[r2SCAN on r2SCAN+rVV10 geometries] slab model of the cubic HfO2 (100) surface (Fm-3m, free-standing, 5 cation layers), unpassivated, symmetry enforced (remark: not checked against measurements; keeps its phase only while its symmetry is held): surface energy per unit area (mean of both faces) = 1.90 J/m2, excess energy over the monoclinic bulk crystal (space group P21/c) = 834.7 meV per cation, absolute vacuum-level difference between the two surfaces = 0.00 eV